| Compound | System | Method | Remark | Transition-state H–C distance (reacting atoms) [angstrom] | Transition-state Mo–O distance (reacting atoms) [angstrom] | Transition-state O–H distance (reacting atoms) [angstrom] | TS Mo–C distance (reacting, shortest of 5) [angstrom] | r_TS(Mo–C), longest of 5 reacting contacts [angstrom] |
|---|---|---|---|---|---|---|---|---|
| amorphous SiO2 film surface with an areal OH density of 4.1/nm² | reaction O-H* + Mo(MeCp)(CO)2(NO) → O-Mo(CO)2(NO)* + MeCpH (Mo(MeCp)(CO)2(NO) = dicarbonyl(methylcyclopentadienyl)(nitrosyl)molybdenum) at a full inhibitor layer of acetic acid (bound by AcOH + OH* → C2H3O2* + H2O; 3.4 per nm²), less one molecule per cell,, slab cell with a surface area of 1.45 nm² | r2SCAN+rVV10 | an unconfirmed saddle; one patch of a glass that a learned potential made; the slab has a lower form | 1.89 | 2.65 | 0.99 | 2.46 | 3.21 |